formula & space group & functional & ΔE vs. BCC [meV atom⁻¹] \\
\hline
Ta & Fm-3m & ADP (force field) & 124.3 \\